Computed values

* K2TeBr4 (I4/mmm): DD-r2SCANH computed band gap 3.90 eV